Calculated properties

* Zn₄Se₂STe in Pm, monoclinic, -1.5% (010) biaxial strain: rSCAN theoretical band gap 1.46 eV
* AuCu3-type LaBi₃: r²SCAN bulk modulus 56 GPa